{"compound": "C5H4P2O3Te2", "space_group": "P-1", "method": "r2SCAN+D3(BJ)", "harmonic average of the effective mass of holes over crystal directions [m0]": 1.271}
{"compound": "MnZnSc4Se8", "space_group": "F-43m", "method": "r²SCAN", "magnetic moment [Bohr magnetons per atom]": 0.4}
{"compound": "orthorhombic Ni2MnFe", "space_group": "Pmm2", "method": "HSE06", "magnetic moment [Bohr magnetons per atom]": 2.0}
{"compound": "triclinic C24H18N6", "space_group": "P-1", "system": "under an applied pressure of 1 GPa", "method": "rVV10", "lowest optical-branch frequency at the BZ center (negative for an imaginary mode) [cm^-1]": 50.11}
{"compound": "triclinic C6H14As4O4Te2", "space_group": "P-1", "method": "LDA", "harmonic average of the effective mass of holes over crystal directions [m0]": 1.772}
{"compound": "monoclinic CdI3", "space_group": "C2", "method": "HSE06", "remark": "doubtful: it includes the strain energy of another functional's geometry", "ΔEf [eV per atom]": -0.6}
{"compound": "trigonal HgSnZnSe3", "space_group": "P3m1", "method": "GGA-PBEsol", "density [g cm⁻³]": 7.730, "average nearest-neighbor distance ⟨dNN⟩ [Å]": 2.763, "cell parameter a [Å]": 3.967, "c-axis length [Å]": 9.796, "mean Hg-site bond distance (CN = 6) [Å]": 2.883}
{"compound": "monoclinic Zn2Ga2N2SO", "space_group": "Pm", "method": "r²SCAN", "volume per atom [Å³ per atom]": 13}
{"compound": "RuInSe4", "space_group": "P21/c", "method": "MACE-MPA-0 (machine-learned potential)", "remark": "doubtful: it relaxed to a cell whose proportions differ from the given one's by over 8%; without LO-TO splitting", "ω_max(Γ) [cm^-1]": 208}
{"compound": "trigonal Ti2Mn4Al3", "space_group": "P-3m1", "method": "PBEsol+DMFT", "maximum long-time d-shell magnetic moment in the paramagnetic phase [μ_B]": 1.234, "largest instantaneous d-shell moment m_inst [μ_B]": 2.237, "mass enhancement m*/m": 2.131}
{"compound": "orthorhombic Ti3MoCo2Si3", "space_group": "Amm2", "method": "HSEsol+SOC", "DOS within ~0.2 eV of EF [states/eV per atom]": 0.373}
{"compound": "Al3NP2", "space_group": "P3m1", "system": "on the lattice of Ga3NP2", "method": "r²SCAN", "elastic constant C33 [GPa]": 238.3, "elastic constant C44 [GPa]": 49.90, "Poisson's ratio νH in the Hill approximation": 0.278, "aggregate compressional wave velocity VP [km s⁻¹]": 8.172, "transverse wave speed cT in a polycrystalline solid [km s⁻¹]": 4.532, "elastic-constant Debye temperature TD [K]": 582.1}
{"compound": "cubic MgZn3Se4", "space_group": "P-43m", "method": "GGA-PBEsol", "B0 [GPa]": 61}
{"compound": "monoclinic SrPt2Zn3", "space_group": "C2/m", "method": "r²SCAN", "calculated band-gap energy [eV]": 0.0}
{"compound": "orthorhombic Fe5Ru4Si3", "space_group": "Imm2", "method": "optPBE-vdW", "DOS within ~0.4 eV of EF [states/eV per atom]": 0.752, "spin polarization near the Fermi level [%]": 22.77, "maximum site-projected spin moment [μ_B]": 2.746}
{"compound": "TaNb2Si2", "space_group": "P4/mbm", "system": "-0.8% biaxial strain in the (110) plane", "method": "MACE-MPA-0 (machine-learned potential)", "strain energy per atom [meV/atom]": 2.614, "avg. in-plane stress (+ = tension) [GPa]": -3.401}
{"compound": "cubic YGa3", "space_group": "Pm-3m", "system": "(001) in-plane biaxial strain of -1%", "method": "PET-MAD-S 1.6 (machine-learned potential)", "strain energy per atom [meV/atom]": 1.694, "avg. in-plane stress (+ = tension) [GPa]": -1.439}
{"compound": "tetragonal Nd2CoO4", "space_group": "I4/mmm", "method": "HSE06", "maximum site-projected spin moment [μ_B]": 2.888}
{"compound": "TiZnMg2", "space_group": "P4/mmm", "method": "WC", "volume per atom [Å³ per atom]": 18}
{"compound": "orthorhombic Ba2ZnS3", "space_group": "Pnma", "system": "+1.6% (001) biaxial strain, out-of-plane dimension fixed", "method": "PET-OMat-S+D3(BJ) (machine-learned potential)", "strain energy per atom [meV/atom]": 4.288, "avg. in-plane stress (+ = tension) [GPa]": 1.560}
{"compound": "Tl4Sb3PS4", "space_group": "Cm", "method": "LDA", "calculated band-gap energy [eV]": 0.0}
{"compound": "monoclinic Zr4V4SiGe3", "space_group": "Pm", "method": "HISS", "volume per atom [Å³ per atom]": 16}
{"compound": "trigonal Al2B6N5P3", "space_group": "P3m1", "system": "ε_[1-100] = +2%, uniaxial", "method": "r²SCAN", "strong-absorption onset (α = 10 μm⁻¹) [eV]": 3.676, "reflectance (589 nm) [%]": 21.51, "refractive index at 589 nm": 2.730, "k (589 nm)": 0.026, "refractive index at 193 nm": 3.092, "k (193 nm)": 1.436}
{"compound": "FeCoZn", "space_group": "P63/mmc", "method": "PBEsol+DMFT", "calculated band-gap energy [eV]": 0.0}
{"compound": "C4H6Se2", "space_group": "P21/c", "method": "PBEsol+D3(BJ)", "calculated band-gap energy [eV]": 1.3}
{"compound": "rhombohedral SnBiAs2", "space_group": "R3m", "method": "BEEF-vdW", "volume per atom [Å³ per atom]": 29}
{"compound": "VSe", "space_group": "Cmcm", "system": "-1.5% uniaxial strain along [010]", "method": "HSE06", "maximum site-projected spin moment [μ_B]": 2.513}
{"compound": "tetragonal FeNiPt6", "space_group": "I4/mmm", "method": "GGA-PBEsol", "DOS within ~0.2 eV of EF [states/eV per atom]": 1.002, "spin polarization near the Fermi level [%]": -11.23, "maximum site-projected spin moment [μ_B]": 3.102}
{"compound": "rhombohedral In3GaAl3P7", "space_group": "R3m", "method": "evGW0@r2SCAN", "calculated band-gap energy [eV]": 1.9}
{"compound": "Pd3Ni3GeSi5", "space_group": "P4mm", "method": "PET-OMat-S (machine-learned potential)", "ΔEf [eV per atom]": -0.4}
{"compound": "rhombohedral MgZnIn2", "space_group": "R-3m", "method": "GGA-PBEsol", "modulus of rigidity (Hill average) [GPa]": 18.73, "Hill Young's modulus EH [GPa]": 49.89, "elastic constant C11 [GPa]": 64.23, "elastic constant C12 [GPa]": 36.14, "elastic constant C13 [GPa]": 39.97, "elastic constant C33 [GPa]": 92.03}
{"compound": "La2Ni17", "space_group": "R-3m", "method": "PBEsol+DMFT", "maximum long-time d-shell magnetic moment in the paramagnetic phase [μ_B]": 0.307, "largest instantaneous d-shell moment m_inst [μ_B]": 1.030, "mass enhancement m*/m": 2.050}